Calculated properties

## cubic GeTe(110) on a monoclinic HfS₃(001) substrate
r2SCAN+rVV10 with HSE06 band edges results
valence band offset ΔEv (positive if lower in HfS₃): 1.92 eV
conduction band offset ΔEc (positive if lower in HfS₃): 0.261 eV

## cubic CdSe(110) on a SiO₂(100) [P4₁2₁2] substrate
r2SCAN+rVV10 with HSE06 band edges results
valence band offset ΔEv (positive if lower in SiO₂): 3.27 eV
conduction band offset ΔEc (positive if lower in SiO₂): -2.89 eV

## Pnma LaLuO3(001) on Pnma LaYO3(001), fit 3
r2SCAN+rVV10 with HSE06 band edges results
valence band offset ΔEv (positive if lower in LaYO₃): 0.000223 eV
conduction band offset ΔEc (positive if lower in LaYO₃): 0.200 eV

## cubic AlP(111)A on a trigonal SrMg₂As₂(0001) substrate, lattice match 2
r2SCAN+rVV10 with HSE06 band edges results
valence band offset ΔEv (positive if lower in SrMg₂As₂): -0.120 eV
conduction band offset ΔEc (positive if lower in SrMg₂As₂): 0.287 eV

## tetragonal MgH₂(100) on a TiO₂(100) [P4₂/mnm] substrate, lattice match 2
r2SCAN+rVV10 with HSE06 band edges results
valence band offset ΔEv (positive if lower in TiO₂): 0.706 eV
conduction band offset ΔEc (positive if lower in TiO₂): 2.21 eV

## tetragonal MgF₂(100) on a tetragonal Sr₄P₂O(101) substrate
r2SCAN+rVV10 with HSE06 band edges results
valence band offset ΔEv (positive if lower in Sr₄P₂O): -6.49 eV
conduction band offset ΔEc (positive if lower in Sr₄P₂O): 1.24 eV

## cubic Ca₃SnO(100) on a tetragonal SrO₂(001) substrate
r2SCAN+rVV10 with HSE06 band edges results
valence band offset ΔEv (positive if lower in SrO₂): 4.18 eV
conduction band offset ΔEc (positive if lower in SrO₂): -0.283 eV

## cubic ZnGa₂O₄(110) on a rhombohedral B₆As(10-11) substrate
r2SCAN+rVV10 with HSE06 band edges results
valence band offset ΔEv (positive if lower in B₆As): -1.89 eV
conduction band offset ΔEc (positive if lower in B₆As): -0.864 eV

## rhombohedral RbSmS₂(0001) on a cubic SrF₂(111) substrate
r2SCAN+rVV10 with HSE06 band edges results
remark: 4f levels left out
valence band offset ΔEv (positive if lower in SrF₂): 6.82 eV
conduction band offset ΔEc (positive if lower in SrF₂): 0.839 eV

## hexagonal Li₃P(10-10) on a tetragonal Ag₂ZnSnS₄(110) substrate
r2SCAN+rVV10 with HSE06 band edges results
valence band offset ΔEv (positive if lower in Ag₂ZnSnS₄): 1.15 eV
conduction band offset ΔEc (positive if lower in Ag₂ZnSnS₄): 1.11 eV

## 6H SiC(0001)B on R3m MoS2(0001)
r2SCAN+rVV10 with HSE06 band edges results
valence band offset ΔEv (positive if lower in MoS₂): -0.245 eV
conduction band offset ΔEc (positive if lower in MoS₂): 1.26 eV

## F-43m CdS(111)A on F-43m GaAs(111)B, fit 3
r2SCAN+rVV10 with HSE06 band edges results
valence band offset ΔEv (positive if lower in GaAs): -1.82 eV
conduction band offset ΔEc (positive if lower in GaAs): -1.01 eV